Zn2SnO4 (P4122) with Ge at 3.1×10²¹ cm⁻³ on 12.5% of Zn sites, ordered array of neutral impurities, 4 nearest-neighbor O, pure host's r2SCAN lattice, local symmetry 2, spin-orbit coupling neglected
functional: LAK on r2SCAN geometries
remark: not checked against measurements; another form is close in energy, and other methods may prefer it
calculated mean energy of the Ge s level in the gap above the valence band edge: 2.06 eV
calculated onset of the Ge s impurity band in the band gap, measured from the valence band top: 1.21 eV
calculated maximum energy of the Ge s-like band in the gap above the valence band edge: 2.55 eV
fractional occupation of the Ge s level in the band gap: 100 %
Ge site projection of the Ge s impurity level in the gap: 31 %

Si–N bond cleavage by water, assisted by acetic acid, in the aqueous phase for the silicon nitride cluster Si(NH2)3–N(SiH3)2, 1 M etchant, 3 more waters treated explicitly, associative channel, distinct from the lowest-lying path found
functional: LC-ωPBE-D3(BJ)/SMD//B3LYP-D4
remark: this method missed its lab check; ωB97M-V's Si-N barriers are far below those from measured etch rates
maximum Gibbs energy rise from the reactants or any minimum to a later transition state at 25 °C: 61.5 kJ mol⁻¹

O vacancy near the interface between monoclinic HfO2(001) and amorphous SiO2, HfO2 on top, 0.8 Å into the monoclinic HfO2 from interface 2, total charge 0, reaction: among the atoms of the O vacancy + H2, a step that forms Hf-H
functional: RPBE
remark: one path at one site in one model; a more direct path may be much lower; a doubtful saddle; no saddle lies above both ends; not checked against measurements
E_TS − E(site⁰) − E(H2, gas): 0.34 eV

Sn:ZrO2 in the antipolar Pbca phase, 6.25 cation% Sn, epitaxially strained to the (001) plane of the polar phase at +2% biaxial strain, in its own lowest-energy orientation, single Zr30Sn2O64 SQS
functional: HSE06 on r2SCAN+rVV10 geometries
remark: not checked against measurements
HOMO offset relative to the polar Pca2_1 film, with levels aligned at the anions: -0.11 eV
anion-aligned conduction band edge, with the polar Pca21 film's conduction band edge as zero: -0.25 eV

gaseous c-C4H2F6, name: 1,1,2,2,3,3-hexafluorocyclobutane
functional: binary-encounter-Bethe (BEB) theory on G0W0 levels//ωB97X-D3(BJ)
remark: not checked against measurements
total ionisation cross section σ_ion for 200 eV electrons: 12.4 Å²
total ionisation cross section σ_ion for 500 eV electrons: 8.18 Å²
total ionisation cross section σ_ion for 1000 eV electrons: 5.20 Å²

cubic Y2O3 [Ia-3], Al on Y's site next to a vacancy of O, charge +1, spin 1/2, on the Y site with 6 O at a mean 2.28 Å, about C1 symmetry, nucleus: O with 4 Y at 2.21 to 2.35 Å, 2.21 Å from the atom with the most spin
functional: r2SCAN on HSE06 geometries
remark: in a test radical the isotropic part was over 25% off the all-electron value
¹⁷O isotropic hyperfine coupling constant: -21.0 MHz
anisotropic ¹⁷O hyperfine coupling constant b (A∥ = a + 2b): -4.79 MHz

oxidation of the Ge–Si bond in Ge(SiH3)(OH)2-SiH3 (a cluster model of SiGe) by aqueous H2O2 in the presence of NH3, 3 additional explicit water molecules, 1 M preassociated etchant, stepwise oxidation
functional: LC-ωPBE-D3(BJ)/SMD//B3LYP-D4
remark: this method missed its lab check; ωB97M-V's barriers for Ge and SiGe are far above those from measured etch rates
maximum Gibbs energy rise from the reactants or any minimum to a later transition state at 25 °C: 79.0 kJ mol⁻¹
log10 of the reaction rate per bond in 1/s from the Eyring equation at 25 °C with the preassociated etchant complex at 1 M: -1.0

zincblende Si0.5Ge0.5, defect pair of substitutional tin on the germanium site and a silicon vacancy defect, an ordered alloy, charge +1, spin 1/2, about Cs symmetry, nucleus: Si with 4 Ge at 2.40 Å, 6.09 Å from the atom with the most spin, mean of 2 alike
functional: DD-PBE0 on HSE06 geometries
remark: sensitive to the k-mesh
∫(ρ↑ − ρ↓) dV over the atom's Voronoi cell: 0.014 electrons

monoclinic HfO2, defect pair of substitutional indium on the hafnium site and substitutional niobium on the hafnium site, charge -1, spin 1/2, about C1 symmetry, nucleus: Hf with 7 O at 2.04 to 2.24 Å, 4.05 Å from the atom with the most spin
functional: hybrid DFT (HSE06)
remark: hardly checked against measurements for such a metal; the isotropic part lacks core polarization
smallest-magnitude principal value of the ¹⁷⁷Hf hyperfine tensor: 4.24 MHz
¹⁷⁷Hf A-tensor eigenvalue of intermediate magnitude: 4.35 MHz
¹⁷⁷Hf principal hyperfine coupling constant (largest in magnitude): 5.77 MHz

A-La2O3, substitutional nitrogen on the oxygen site, M_tot = 0 μ_B at q = +7, M_tot = 1 μ_B at q = +6, metastable state at q = +6
functional: DFT (r2SCAN)
remark: it has rearranged away from the named sites; one charge is never the lowest (negative U); an unsure charge correction; this method missed its lab check
E(+6/+7) - E_VBM: 2.93 eV
E_CBM - E(+6/+7): 1.30 eV

pristine Rh(111) slab, band of the symmetric N-H stretch of NH2 bonded to two Rh (2 modes per cell) at the reacting site after the step N2H4 → NH2* + NH2* (N2H4 dissociates at its N-N bond), lateral cell size 1.0 nm²
functional: r2SCAN+rVV10
remark: the product may have lower forms
mean internuclear distance r of the bonds taking part in the stretch: 1.017 Å
longitudinal interatomic force constant (Cartesian IFC) of the bond: 39.6 eV/Å²

amorphous indium-zinc oxide (2:1 In:Zn), Zn atom (bonded to 4 O; 3.00 Å from the defect) at interstitial H (charge -1; as H on metal; nearest metals In at 1.9 Å, In at 2.0 Å, Zn at 2.5 Å, Zn at 2.8 Å and In at 3.0 Å)
functional: DFT (r2SCAN)
remark: such values missed their lab check; a learned potential made the glass; usually not the lowest form at this charge
nuclear quadrupole coupling constant C_Q of ⁶⁷Zn: 32.3 MHz
quadrupole asymmetry parameter η: 0.83

zircon-type ZrSiO4, defect pair of substitutional phosphorus on the silicon site and a silicon vacancy defect, charge 0, spin 1/2, about Cs symmetry, nucleus: Zr with 8 O at 2.11 to 2.26 Å, 2.15 Å from the atom with the most spin
functional: DD-PBE0 on HSE06 geometries
⁹¹Zr nuclear quadrupole coupling constant (NQCC): -22.5 MHz
∫(ρ↑ − ρ↓) dV over the atom's Voronoi cell: -0.018 electrons

substitutional N on the O site in amorphous Ga-Zn-O (Ga:Zn = 1:2), where the host O had bonds of 1.85 Å to Ga and 2.01, 2.01 and 2.10 Å to Zn, Fermi level at the bottom of the conduction band, with respect to 1/2 N2 and 1/2 O2
functional: DD-PBE0
remark: a learned potential made the glass; not checked against measurements, and a related check on crystals missed; a single hole may be bound too weakly; one site in one model; may include the glass's own relaxation
charged-state formation energy (q = 0): 4.94 eV

c-In2O3, defect pair of substitutional molybdenum on the indium site and fluorine at an interstitial site, ground-state structure at each charge state q
functional: hybrid DFT (HSE06)
remark: the supercell may bias an open shell's anisotropy; not checked against measurements
algebraically smallest eigenvalue of P_ij, the elastic dipole tensor, in the 0 charge state (positive if the crystal expands): -1.1 eV
intermediate eigenvalue of the elastic dipole tensor in charge state 0 (positive for lattice expansion): 2.6 eV
elastic dipole tensor, max. principal value (q = 0, > 0 for expansion): 3.0 eV

wurtzite-structure BeO with 25% of its cation sites occupied by Zn, 0 GPa, Be36Zn12O48 quasirandom supercell, single configuration
functional: DFT (r2SCAN)
remark: not checked against measurements
longitudinal wave velocity along the c axis at constant electric displacement: 9.64 km/s